{"compound": "In2O3", "system": "Be migration by the interstitial mechanism, bixbyite, charge +2", "method": "CCSD(T) embedded in RPA+", "remark": "this method missed its lab check", "migration barrier (in all three dimensions) [eV]": 1.76}
{"compound": "monoclinic LiBS2O8", "space_group": "Pc", "system": "(001) facet, top layer half a layer of O, then half a layer of O and S, from the bulk band edges", "method": "r²SCAN", "ionization potential [eV]": 9.9}